{"compound": "aqueous oxidation of the Si-H bond of SiH(SiH3)2-H (a cluster model of silicon) by H2O2 with NH3", "system": "3 more explicit waters, c(etchant) = 1 mol/L, etchant preassembled, oxidation in multiple steps", "method": "ωB97M-V/SMD//B3LYP-D4", "remark": "this method missed its lab check", "complexation free energy at 25 °C (reactant complex minus separated reactants) [kJ/mol]": 27.0, "free energy of the Si–O bond-forming transition state TS1 relative to the isolated reactants at 25 °C [kJ/mol]": 60.5, "ΔGIM relative to the sum of the isolated reactants (adduct intermediate, T = 25 °C) [kJ/mol]": 55.0, "ΔG(TS2) vs. separated reactants (H–O forming, Si–H and O–O breaking, 25 °C) [kJ/mol]": 112.9, "G(product complex) − G(separated reactants) at 25 °C [kJ/mol]": -378.5}
{"compound": "aqueous Si-O scission with F⁻ as the etching species (Si(OH)3-OSi(OH)3 cluster for SiO2)", "system": "2 extra explicit H2O, [etchant] = 1 M, associative pathway", "method": "PBE0-D3(BJ)/SMD//B3LYP-D4", "remark": "this method missed its lab check", "complexation free energy at 25 °C (reactant complex minus separated reactants) [kJ/mol]": -27.8, "free energy of the Si–F bond-forming transition state TS1 relative to the isolated reactants at 25 °C [kJ/mol]": 16.9, "ΔGIM relative to the sum of the isolated reactants (adduct intermediate, T = 25 °C) [kJ/mol]": -2.3, "G(TS2) − G(separated reactants) for the Si–O bond-breaking step at 25 °C [kJ/mol]": 38.2, "G(product complex) − G(separated reactants) at 25 °C [kJ/mol]": 4.4}
{"compound": "the aqueous cleavage of the Si-O bond of Si(CH3)-O at a corner of the cage Si4O6, whose other corners bear H (a cluster model of a low-k organosilicate) by HF with H3O⁺", "system": "3 further explicit waters, etchant at 1 mol/L, its parts already together, associative path", "method": "r2SCAN-D4/SMD//B3LYP-D4", "remark": "this method missed its lab check", "complexation free energy at 25 °C (reactant complex minus separated reactants) [kJ/mol]": 32.9, "ΔGIM relative to the sum of the isolated reactants (adduct intermediate, T = 25 °C) [kJ/mol]": 69.1, "relative Gibbs energy of TS2 at 25 °C (Si-O cleavage and 2 H transfers, separated reactants set to zero) [kJ/mol]": 71.5, "G(product complex) − G(separated reactants) at 25 °C [kJ/mol]": -51.7}
{"compound": "aqueous cleavage of the Ge-O bond of Ge(GeH3)3-OH (a cluster model of germanium) by F⁻", "system": "3 extra explicit H2O, [etchant] = 1 M, associative pathway", "method": "r2SCAN-D4/SMD//B3LYP-D4", "remark": "this method missed its lab check", "complexation free energy at 25 °C (reactant complex minus separated reactants) [kJ/mol]": 22.5, "ΔGIM relative to the sum of the isolated reactants (adduct intermediate, T = 25 °C) [kJ/mol]": 44.6, "G_rel of transition state 2 (H transfer and Ge–O bond rupture, 25 °C, zero at the isolated reactants) [kJ/mol]": 67.4, "G(product complex) − G(separated reactants) at 25 °C [kJ/mol]": 55.7}
{"compound": "aqueous acid attack by H3O⁺ on cluster-modeled low-k organosilicate (Si(CH3)(OH)2-OSi(OH)3) with hydrolytic Si-O bond rupture", "system": "3 extra explicit H2O, [etchant] = 1 M, associative pathway", "method": "r2SCAN-D4/SMD//B3LYP-D4", "remark": "this method missed its lab check; probably too high, as the hydronium must stay beside the bond", "complexation free energy at 25 °C (reactant complex minus separated reactants) [kJ/mol]": 17.3, "activation free energy ΔG‡ from the isolated reactants to TS1 at 25 °C (H transfer with formation of the Si-O bond) [kJ/mol]": 85.4, "ΔGIM relative to the sum of the isolated reactants (adduct intermediate, T = 25 °C) [kJ/mol]": 87.4, "G_rel of transition state 2 (H transfer and Si–O bond rupture, 25 °C, zero at the isolated reactants) [kJ/mol]": 97.1, "G(product complex) − G(separated reactants) at 25 °C [kJ/mol]": 38.9}
{"compound": "wet chemical oxidation of the Si-Ge bond in SiGe (cluster model Si(GeH3)(OH)2-GeH3) by ClO⁻ in water", "system": "stepwise oxidation mechanism, 3 additional explicit waters, etchant concentration 1 mol/L", "method": "r2SCAN-D4/SMD//B3LYP-D4", "remark": "this method missed its lab check", "complexation free energy at 25 °C (reactant complex minus separated reactants) [kJ/mol]": 6.7, "ΔGIM relative to the sum of the isolated reactants (adduct intermediate, T = 25 °C) [kJ/mol]": 20.6, "Gibbs energy of the second transition state relative to the separated reactants (Ge-O forms, Si-Ge breaks and O-Cl breaks, 25 °C) [kJ/mol]": 17.0, "G(product complex) − G(separated reactants) at 25 °C [kJ/mol]": -433.7}
{"compound": "aqueous cleavage of the Sn-O bond of Sn(OH)3-OZn(OH)(H2O)2 (a cluster model of an oxide of In, Ga, Zn or Sn, such as IGZO or ITO) by F⁻", "system": "3 extra explicit H2O, [etchant] = 1 M, incoming ligand coordinates to the metal first", "method": "LC-ωPBE-D3(BJ)/SMD//B3LYP-D4", "remark": "this method missed its lab check; includes the metal's uptake of water; the metal may hold too few waters; forms with a further bridge, which can be much lower, were left out", "complexation free energy at 25 °C (reactant complex minus separated reactants) [kJ/mol]": -80.2, "free energy of the Sn–F bond-forming transition state TS1 relative to the isolated reactants at 25 °C [kJ/mol]": -40.0, "relative Gibbs energy ΔG of the intermediate (bond uncleaved, incoming non-water group bound to the metal, 25 °C, separated reactants as zero) [kJ/mol]": -92.6, "G(TS2) − G(separated reactants) for the Sn–O bond-breaking step at 25 °C [kJ/mol]": -38.0, "G(product complex) − G(separated reactants) at 25 °C [kJ/mol]": -79.7}
{"compound": "the aqueous cleavage of the Ti-O bond of TiF3-OTi(OH)3 (a cluster model of TiO2) by water", "system": "3 further explicit waters, in pure water, hydrolysis", "method": "ωB97M-V/SMD//B3LYP-D4", "remark": "this method missed its lab check; includes the metal's uptake of water; the metal may hold too few waters; forms with a further bridge, which can be much lower, were left out", "complexation free energy at 25 °C (reactant complex minus separated reactants) [kJ/mol]": -42.5, "Gibbs energy of activation Δ‡G from separated reactants (titanium–oxygen bond cleavage, T = 25 °C) [kJ/mol]": 15.6, "G(product complex) − G(separated reactants) at 25 °C [kJ/mol]": 5.5}
{"compound": "aqueous cleavage of the Si-O bond of SiF2-O in the ring SiF2O(SiH2O)3 (a cluster model of SiO2) by OH⁻", "system": "3 extra explicit H2O, [etchant] = 1 M, associative pathway", "method": "LC-ωPBE-D3(BJ)/SMD//B3LYP-D4", "remark": "this method missed its lab check", "complexation free energy at 25 °C (reactant complex minus separated reactants) [kJ/mol]": 32.8, "activation free energy ΔG‡ from the isolated reactants to TS1 at 25 °C (H transfer with formation of the Si-O bond) [kJ/mol]": 42.1, "ΔGIM relative to the sum of the isolated reactants (adduct intermediate, T = 25 °C) [kJ/mol]": -55.9, "G(TS2) − G(separated reactants) for the Si–O bond-breaking step at 25 °C [kJ/mol]": 11.8, "G(product complex) − G(separated reactants) at 25 °C [kJ/mol]": -47.0}
{"compound": "Si-N hydrolysis in Si(NHSiH3)2(OH)-NHSiH3 (SiN cluster model, aqueous, F⁻-assisted)", "system": "3 extra explicit H2O, [etchant] = 1 M, associative pathway", "method": "PBE0-D3(BJ)/SMD//B3LYP-D4", "remark": "this method missed its lab check", "complexation free energy at 25 °C (reactant complex minus separated reactants) [kJ/mol]": 10.6, "activation free energy ΔG‡ from the isolated reactants to TS1 at 25 °C (H transfer with formation of the Si-O bond) [kJ/mol]": 92.1, "relative Gibbs energy of intermediate 1 (adduct, 25 °C, separated reactants = 0) [kJ/mol]": 77.4, "Gibbs energy ΔG at 25 °C of transition state 2 (2 hydrogen transfers) referenced to infinitely separated reactants [kJ/mol]": 84.8, "ΔG(separated reactants → adduct Int2) at 25 °C [kJ/mol]": 48.7, "ΔG(TS3, Si–N cleavage) vs. separated reactants at 25 °C [kJ/mol]": 49.4}
{"compound": "the aqueous oxidation of the Si-Ge bond of Si(GeH3)2(OH)-GeH3 (a cluster model of SiGe) by peracetic acid", "system": "3 further explicit waters, etchant at 1 mol/L, multistep oxidation", "method": "r2SCAN-D4/SMD//B3LYP-D4", "remark": "this method missed its lab check", "complexation free energy at 25 °C (reactant complex minus separated reactants) [kJ/mol]": 17.7, "Gibbs free energy of the first transition state (Si-O bond formation and 2 H transfers) relative to the separated reactants at 25 °C [kJ/mol]": 66.8, "ΔGIM relative to the sum of the isolated reactants (adduct intermediate, T = 25 °C) [kJ/mol]": 56.6, "ΔG(TS2) vs. separated reactants (Ge–O forming, Si–Ge and O–O breaking, 25 °C) [kJ/mol]": 48.8, "G(product complex) − G(separated reactants) at 25 °C [kJ/mol]": -422.9}
{"compound": "HF attack on a Ga(OH)2(H2O)-PH2 cluster representing GaP with Ga–P bond rupture in aqueous medium", "system": "3 extra explicit H2O, [etchant] = 1 M, incoming ligand coordinates to the metal first", "method": "r2SCAN-D4/SMD//B3LYP-D4", "remark": "this method missed its lab check; includes the metal's uptake of water; the metal may hold too few waters", "complexation free energy at 25 °C (reactant complex minus separated reactants) [kJ/mol]": -22.1, "Gibbs energy of the first transition state relative to the separated reactants (Ga-F forms, Ga-O breaks and 3 H transfers, 25 °C) [kJ/mol]": 12.5, "free energy of intermediate 1 (bond not yet cleaved, new ligand other than water bound to the metal) at 25 °C with respect to the separated reactants [kJ/mol]": -38.5, "ΔG(separated reactants → TS2) at 25 °C (H transfer) [kJ/mol]": 20.8, "relative free energy of the bond-intact second intermediate bearing a new non-aqua ligand on the metal (25 °C, sum of isolated reactants set to zero) [kJ/mol]": -21.7, "G(product complex) − G(separated reactants) at 25 °C [kJ/mol]": -35.0}
{"compound": "the aqueous cleavage of the Zr-O bond of Zr(OH)3-OSi(OH)3 (a cluster model of a silicate of Zr) by HCl", "system": "3 further explicit waters, etchant at 1 mol/L, its parts already together, a path on which the metal first binds the new group", "method": "r2SCAN-D4/SMD//B3LYP-D4", "remark": "this method missed its lab check; includes the metal's uptake of water; the metal may hold too few waters; forms with a further bridge, which can be much lower, were left out", "complexation free energy at 25 °C (reactant complex minus separated reactants) [kJ/mol]": -71.8, "free energy of the Zr–Cl bond-forming transition state TS1 relative to the isolated reactants at 25 °C [kJ/mol]": -36.6, "free energy of intermediate 1 (bond not yet cleaved, new ligand other than water bound to the metal) at 25 °C with respect to the separated reactants [kJ/mol]": -67.0, "ΔG(separated reactants → TS2) at 25 °C (H transfer) [kJ/mol]": -37.7, "relative free energy of the bond-intact second intermediate bearing a new non-aqua ligand on the metal (25 °C, sum of isolated reactants set to zero) [kJ/mol]": -31.6, "G(product complex) − G(separated reactants) at 25 °C [kJ/mol]": -44.1}
{"compound": "aqueous-phase Si–Si bond scission by water (aided by HF) in the Si(SiH3)2(OH)-SiH3 cluster model of Si", "system": "3 extra explicit H2O, [etchant] = 1 M, associative pathway", "method": "PBE0-D3(BJ)/SMD//B3LYP-D4", "remark": "this method missed its lab check", "complexation free energy at 25 °C (reactant complex minus separated reactants) [kJ/mol]": 17.4, "activation free energy ΔG‡ from the isolated reactants to TS1 at 25 °C (H transfer with formation of the Si-O bond) [kJ/mol]": 105.6, "ΔGIM relative to the sum of the isolated reactants (adduct intermediate, T = 25 °C) [kJ/mol]": 94.4, "Gibbs free energy of TS2 (Si–Si cleavage with 2 H transfers) relative to the separated reactants at 25 °C [kJ/mol]": 126.8, "G(product complex) − G(separated reactants) at 25 °C [kJ/mol]": -39.1}
{"compound": "aqueous cleavage of the Si-O bond of SiH(OSiH3)2-OSiH3 (a cluster model of hydrogen silsesquioxane) by acid hydrolysis with H3O⁺", "system": "3 extra explicit H2O, [etchant] = 1 M, associative pathway", "method": "ωB97M-V/C-PCM//B3LYP-D4", "remark": "this method missed its lab check; probably too high, as the hydronium must stay beside the bond", "complexation free energy at 25 °C (reactant complex minus separated reactants) [kJ/mol]": 51.6, "activation free energy ΔG‡ from the isolated reactants to TS1 at 25 °C (H transfer with formation of the Si-O bond) [kJ/mol]": 90.6, "relative Gibbs energy of intermediate 1 (adduct, 25 °C, separated reactants = 0) [kJ/mol]": 79.8, "ΔG(separated reactants → adduct Int2) at 25 °C [kJ/mol]": 81.6, "G_rel of transition state 2 (H transfer and Si–O bond rupture, 25 °C, zero at the isolated reactants) [kJ/mol]": 91.4, "G(product complex) − G(separated reactants) at 25 °C [kJ/mol]": 67.6}
{"compound": "the aqueous cleavage of the Si-Cl bond of Si(SiH3)3-Cl (a cluster model of silicon after a halogen's etch) by NH3", "system": "3 further explicit waters, etchant at 1 mol/L, associative path", "method": "r2SCAN-D4/SMD//B3LYP-D4", "remark": "this method missed its lab check", "complexation free energy at 25 °C (reactant complex minus separated reactants) [kJ/mol]": 27.0, "free energy of the Si–N bond-forming transition state TS1 relative to the isolated reactants at 25 °C [kJ/mol]": 45.1, "ΔGIM relative to the sum of the isolated reactants (adduct intermediate, T = 25 °C) [kJ/mol]": 10.1}